DFT results

An O atom (bonded to 1 In, 1 Ga and 1 Zn; 3.38 Å from the defect) at interstitial H (charge +1; as a hydroxyl; nearest metals In at 2.6 Å, In at 2.6 Å, Zn at 3.7 Å, Zn at 3.7 Å and Zn at 3.8 Å) in amorphous InGaZnO4 of low density (4.75 g/cm³) was studied in r²SCAN (remark: such values missed their lab check; a learned potential made the glass; the sign means little, as η is near 1), where its quadrupole coupling C_Q of ¹⁷O equals 4.53 MHz and its field-gradient asymmetry η equals 0.91.